Computed values

With r²SCAN, we obtain for CaZrPt$_{2}$As$_{2}$ (P6$_{3}$/mmc, No. 194) an α$_{sol}$ (flat surface) of 57 %, a localised surface plasmon Q factor (−ε$_{1}$/ε$_{2}$) for 633 nm light of 0.00, a R(633 nm) of 36 %, a daylight transmittance at a film thickness of 10 nm of 41 %, a reflectivity difference ΔR between polarisations at λ = 633 nm of 7 points and a middle principal plasma frequency normalised by the highest of 0.92.